First-principles data

r2SCAN meta-GGA run on Ga3 Ge1 La1 Pd1 (space group I4mm) finished: number of electrons in occupied 4p states per Ge atom = 2.7, occupied Ge 4p band center relative to the Fermi level = -2.90 eV
r2SCAN meta-GGA run on Ag3 In5 (space group P6₃/mcm) finished: average Bader charge of Ag = -0.36 e, average Bader charge of In = 0.21 e
r²SCAN+rVV10 run on Bi1 Pd1 Sr1 (space group I4₁md) finished: formation energy = -0.80 eV/atom
r²SCAN+rVV10 run on C₆H₇NO₃ (space group P2₁/m) finished: elastic stiffness constant C44 = 3.9 GPa, elastic stiffness constant C55 = 14.8 GPa, elastic stiffness constant C66 = 3.8 GPa, elastic stiffness constant C15 = -3.3 GPa, elastic stiffness constant C25 = 3.5 GPa, elastic stiffness constant C35 = -14.6 GPa
r2SCAN meta-GGA run on Ca8Zn2Ga (space group C2/m) finished: net spin moment = 0.09 μB per atom
r2SCAN meta-GGA run on In3 Rh2 Y2 (space group C2/m) finished: V_zz(Y) = -6.09 ×10²¹ V/m², quadrupole asymmetry parameter for yttrium = 0.37, V_zz(Rh) = 6.67 ×10²¹ V/m², quadrupole asymmetry parameter for rhodium = 0.33
r2SCAN meta-GGA run on Al4 Cu8 Y1 (space group I4/mmm) finished: imaginary part of the interband dielectric function at 0.5 eV = 105, imaginary part of the interband dielectric function at 0.75 eV = 55, imaginary part of the interband dielectric function at 1 eV = 50, imaginary part of the interband dielectric function at 1.25 eV = 34, imaginary part of the interband dielectric function at 1.5 eV = 25, imaginary part of the interband dielectric function at 2 eV = 13
r²SCAN+rVV10 run on CaMnC (space group P4/nmm) finished: CIELAB lightness = 71, CIELAB a* = 3, yellowness (b*) = 17, chroma C* = 17
r²SCAN+rVV10 run on Au1 Pt1 Se4 (space group C2/m) finished: intensity reflection coefficient at 450 nm = 61 %, intensity reflection coefficient at 550 nm = 66 %, intensity reflection coefficient at 633 nm = 65 %, intensity reflection coefficient at 650 nm = 65 %
r2SCAN meta-GGA run on Ba1 Ga1 Sc1 (space group P4/nmm) finished: calculated energy band gap = 0.00 eV
r2SCAN meta-GGA run on Ca1 Cs1 F2 H1 (space group P4/mmm) finished: m_h (∥ ab) = 1.2 m₀, hole effective mass along the c axis = 0.69 m₀
r2SCAN meta-GGA run on Ga3 Rh1 Ru2 (space group Cmmm) finished: unscreened free-carrier plasma energy ħω_p = 6.01 eV, minimum unscreened ħω_p over polarizations = 5.57 eV, energy of the lowest plasmon mode = 19.70 eV, solar absorptance α_s (opaque) = 43 %, light transmittance τ_v of a 10 nm layer = 35 %, width of the hyperbolic region = 0.00 eV
r²SCAN+rVV10 shifted to the HSE06 gap run on Cs2RbHoCl6 (space group P21/c) (remark: 4f levels left out) finished: lowest photon energy with direct absorption coefficient α_dir ≥ 1 μm⁻¹ = 6.93 eV, calculated excess of the optical onset over the energy gap = 0.14 eV, lowest photon energy with direct absorption coefficient α_dir ≥ 10 μm⁻¹ = 7.04 eV, α_dir(589 nm) = 0.00 per μm, η_max of an ideal 0.5 μm thick solar cell (direct transitions only) = 0.0 %
r2SCAN meta-GGA run on Ba2LaB18 (space group P4/mmm) finished: average Bader charge of Ba = 1.40 e, average Bader charge of La = 1.82 e, average Bader charge of B = -0.26 e
r2SCAN meta-GGA run on Bi1 C2 Y3 (space group P6₃/mmc) finished: V/N = 21.1 Å³ per atom
r²SCAN+U shifted to the HSE06 gap run on MnTcO4Cl (space group C2/m) finished: RI (λ = 589 nm, close to the ac-plane normal) = 2.17, refractive index at 589 nm for light polarized at 29° to a = 2.18, index of refraction at 589 nm for light polarized 59° from the c-axis = 2.23
r²SCAN+U run on La9 Ni5 O19 (space group Fmm2) finished: modulus of rigidity (G) = 60.3 GPa, elastic modulus (E) = 157 GPa, Poisson ratio = 0.30, density = 6.51 g/cm³, bulk modulus = 132 GPa, Ranganathan–Ostoja-Starzewski anisotropy index = 0.25
r²SCAN+rVV10 shifted to the HSE06 gap run on Y4N2Te3 (space group C2/m) finished: calculated excess of the optical onset over the energy gap = 0.02 eV, lowest photon energy with direct absorption coefficient α_dir ≥ 10 μm⁻¹ = 2.80 eV, α_dir(589 nm) = 4.2 per μm, η_max of an ideal 0.5 μm thick solar cell (direct transitions only) = 32.1 %
r²SCAN+rVV10 run on C₈H₂₄Br₃N₄O₄Pd (space group C2) finished: number of electrons in occupied 2p states per C atom = 2.7, occupied C 2p band center relative to the Fermi level = -6.11 eV, number of electrons in occupied 2p states per O atom = 4.7, occupied O 2p band center relative to the Fermi level = -4.28 eV, number of electrons in occupied 4p states per Br atom = 5.6, occupied Br 4p band center relative to the Fermi level = -2.14 eV
r2SCAN meta-GGA run on Ba1 Mg1 Pd1 Sn2 (space group P4/nmm) finished: N(E_F) with SOC = 0.43 per eV per atom
r2SCAN meta-GGA run on cuspidine-type Gd₄Ga₂O₉ finished: number of electrons in occupied 4p states per Ga atom = 0.8, centroid of the occupied Ga 4p PDOS (E_VBM = 0) = -2.95 eV, number of electrons in occupied 2p states per O atom = 4.9, centroid of the occupied O 2p PDOS (E_VBM = 0) = -1.69 eV
r²SCAN+rVV10 run on Cl6 Li1 Os1 (space group C2/m) finished: E_hull = 11 meV per atom, energy of cohesion = 3.29 eV/atom, density = 3.72 g/cm³, ΔH_f (incl. SOC) = -1.028 eV/atom
r²SCAN+rVV10 run on K3 Np1 S8 Sc3 (space group R3̄m) finished: V/N = 24.7 Å³ per atom
r2SCAN meta-GGA run on double perovskite Ba₂EuNbO₆ (space group Fm3̄m) finished: average Bader charge of Ba = 1.59 e, average Bader charge of Eu = 2.05 e, average Bader charge of Nb = 2.87 e, average Bader charge of O = -1.35 e
r2SCAN meta-GGA run on Cs2K4Mg2O5 (space group C2/m) finished: formation energy = -1.66 eV/atom
r2SCAN meta-GGA run on Ca2 Mg3 Zn4 (space group Cmce) finished: mean atoms-in-molecules (AIM) basin volume for Ca = 15.8 Å³, mean atoms-in-molecules (AIM) basin volume for Mg = 9.7 Å³, mean atoms-in-molecules (AIM) basin volume for Zn = 33.5 Å³
r²SCAN+U run on Cr1 Ge1 O6 Ti1 (space group P4₂nm) finished: number of electrons in occupied 4p states per Ge atom = 0.9, centroid of the occupied Ge 4p PDOS (E_VBM = 0) = -5.26 eV, number of electrons in occupied 2p states per O atom = 4.9, centroid of the occupied O 2p PDOS (E_VBM = 0) = -3.13 eV
r²SCAN+rVV10 run on Ca5Sb3F (space group I4/mcm) finished: modulus of rigidity (G) = 29.7 GPa, elastic modulus (E) = 72.7 GPa, Poisson ratio = 0.22, density = 3.94 g/cm³, bulk modulus = 44.0 GPa, Ranganathan–Ostoja-Starzewski anisotropy index = 0.16
r2SCAN meta-GGA run on Cr13 V2 (space group P1̄) finished: number of electrons in occupied 3d states per V atom = 3.9, occupied V 3d band center relative to the Fermi level = -1.37 eV, number of electrons in occupied 3d states per Cr atom = 5.1, occupied Cr 3d band center relative to the Fermi level = -1.94 eV
r2SCAN meta-GGA run on O5 Se1 Ta1 (space group P1) finished: elastic stiffness constant C45 = 10.7 GPa, elastic stiffness constant C46 = -5.0 GPa, elastic stiffness constant C56 = -6.6 GPa
r2SCAN meta-GGA run on Ir1 Rh1 Sr1 (space group Imma) finished: width of the hyperbolic region = 0.00 eV, average interband ε₂ between 800 and 2500 nm = 53
r2SCAN meta-GGA run on Al11 Mg17 Pd1 (space group Cm) finished: number of electrons in occupied 4d states per Pd atom = 9.5, occupied Pd 4d band center relative to the Fermi level = -3.71 eV, number of electrons in occupied 3p states per Al atom = 3.1, occupied Al 3p band center relative to the Fermi level = -3.17 eV